Calculated properties

Compound, Space group, Case, Method, Result
Pb3GeSn2, "Imm2, no. 44", +3% [100]/[010] shear strain, PBE+D3, density of states N(E) averaged over approximately EF ± 0.2 eV 0.214 states/eV per atom; total energy per atom referenced to zero strain 1.107 meV atom⁻¹; shear component of the stress tensor 0.311 GPa
TaVS5, "I4mm, no. 107", at the lattice parameters of TaNbS5, PBEsol, density of states N(E) averaged over approximately EF ± 0.2 eV 0.602 states/eV per atom; spin polarisation in the vicinity of the Fermi level 27.14 %; largest single-site spin moment (m_max) 0.604 Bohr magnetons
InGaNAs, "P3m1, no. 156", "+2.4% strain along the [11-20] axis, no transverse cell relaxation", PBEsol, density of states N(E) averaged over approximately EF ± 0.2 eV 0.123 states/eV per atom; total energy per atom referenced to zero strain 3.735 meV atom⁻¹; σ_uniaxial (tensile > 0) 2.730 GPa
AlB3N2As2, "P3m1, no. 156", -, rev-vdW-DF2, density of states N(E) averaged over approximately EF ± 0.2 eV 0.212 states/eV per atom